Simulation summary

gaseous InMe2(SMe), name: (methanethiolato)dimethylindium by binary-encounter-Bethe (BEB) theory on G0W0 levels//ωB97X-D3(BJ) (remark: not checked against measurements) -> electron energy E_max at peak ionization cross section 68 eV